DFT results

* SiMe3Cl adsorbed on TiN(111), with a full layer of O in the places of the next N, molecular adsorbate, areal density 1.08 nm⁻²: r²SCAN+rVV10 (remark: an idealized termination) Q_Bader(adsorbate), net 0.01 e, Φ(with adsorbate) − Φ(without adsorbate) -0.36 eV
* the gas-phase dissociative ionization e⁻ + Mn(OH)(CO)3 → Mn(CO)3⁺ + OH + 2 e⁻: r²SCAN-D4//ωB97X-D3(BJ) (remark: not checked against measurements) Eth (thermochemical, 0 K) 11.70 eV
* reaction O2* → 2 O* on Ru/Si-terminated CsCl-type RuSi(110): optB88-vdW//rev-vdW-DF2 (remark: not checked against measurements) reaction energy with each species adsorbed separately -3.77 eV
* reaction SiCl2Br2(g) → SiCl2Br(g) + Br(g): PBE0-D3(BJ)//ωB97X-D3(BJ) (remark: not checked against measurements) bond dissociation energy (BDE) at 0 K 3.78 eV
* clean (0001) surface of cobalt, reaction [C2H3O2]* + Ru(tmm)(CO)3 → [C2H3O2]Ru(tmm)(CO)2* + CO (Ru(tmm)(CO)3 = tricarbonyl(trimethylenemethane)ruthenium) at a full inhibitor layer of acetic acid (bound by AcOH → C2H3O2* + ½ H2; 6.8 per nm²), 1.47 nm² periodic slab, gas held at 10 Pa: transition-state theory on optB88-vdW//r²SCAN+rVV10 (remark: not checked against measurements; from a constrained structure, not a true saddle; the separated products may be too high; with estimated vibrations) log10(r_net / s⁻¹) per site at 150 °C, competing reactions neglected -17.6, log10(r_net / s⁻¹) per site at 250 °C, competing reactions neglected -14.5, log10(r_net / s⁻¹) per site at 350 °C, competing reactions neglected -12.3
* TiCl4 adsorbate on the clean (111) surface of aluminum, molecular adsorbate, areal density 0.91 nm⁻²: r²SCAN+rVV10 (remark: this method missed its lab check) adsorption energy E_ads (negative = exothermic) -1.13 eV
* AlN(10-10) slab with a single H adsorbed on every top-layer N and a single NH2 on every top-layer Al, cell's unreacted N-H bonds (5, held in place) around the step N-H* + MoO2Cl2 → N-MoO2Cl* + HCl, 0.9 nm² supercell: PBEsol Born charges (remark: not checked against measurements; the product may have lower forms; rough, from few k-points) summed IR stretch intensity (after the step, E ⊥ surface) 101 km/mol
* polar orthorhombic (Pca21) HfO2 with Sc on 12.5% of the cation sites and compensating vacancies on 3.12% of the O sites, stress-free, one quasi-random Hf28Sc4O62 cell, uniform polarization reversal with oxygen crossing the cation planes, through Pbcm: DFT-LDA (remark: the same calculation in r2SCAN+rVV10 missed its lab check; real films switch at far lower fields) forward-switching intrinsic Ec, from the steepest gradient of the energy–polarization path 18.2 MV/cm, Ec (intrinsic, max. path slope, backward) 18.2 MV/cm
* silicon, Re interstitial defect, charge -1, spin 1, about Td symmetry, nucleus: Re with 10 Si at 2.46 to 2.71 Å, part of the defect and with the most spin: r²SCAN on HSE06 geometries (remark: transition-metal guests' couplings missed their lab check; sensitive to the k-mesh; the orbital term is left out, and may be large) axial ¹⁸⁷Re hyperfine coupling b (A∥ = a + 2b) 0.00 MHz
* molecule of H2 occupying an interstice of an amorphous InGaZnO4 network quenched at 270 kelvin per picosecond, void-adjacent site average: HSE06 + transition-state theory with r²SCAN prefactors (remark: a learned potential made the glass; not checked against measurements) log10 of the lowest-barrier hop rate per second, H2 → H on metal + hydroxyl, charge 0, 100 °C 6.4, log10 of the lowest-barrier hop rate per second, H2 → H on metal + hydroxyl, charge 0, 250 °C 7.9, log10 of the lowest-barrier hop rate per second, H2 → H on metal + hydroxyl, charge 0, 400 °C 8.7
* acid ionization [Cu(C5H7O2)(H2O)](aq) ⇌ H⁺(aq) + [Cu(C5H7O2)(OH)]⁻(aq), ligand, in any protonation state: acetylacetonate: PBE0-D3(BJ)/SMD//B3LYP-D4 with no outer waters and a literature proton hydration energy (remark: the same calculation in ωB97M-V/SMD missed its lab check; the method's mean absolute error on like measurements is 4.1 log units) acid dissociation exponent at 25 °C 13.6
* Hf adatom on a free-standing h-BN monolayer with a 21.8° 5-7 grain boundary with B-B bonds: r²SCAN+rVV10 (remark: this method missed its lab check) binding strength at the deepest site, measured from the isolated atom (positive if bound) 1.85 eV, energy change on moving one Hf atom from the bulk to its most stable site 4.84 eV, ΔE_min (ref. adatom on pristine sheet) -0.99 eV